{"formula": "CdTe (F-43m) with Cu on 6.25% of the Cd sites (9.0×10²⁰ cm⁻³)", "case": "periodic array of neutral dopants, at the undoped r2SCAN+rVV10 lattice, no spin-orbit coupling", "xc": "TASK on r2SCAN geometries", "remark": "not checked against measurements", "hole Fermi energy measured down from the top of the valence band [eV]": 0.138, "depth of EF below the CB edge [eV]": 1.955}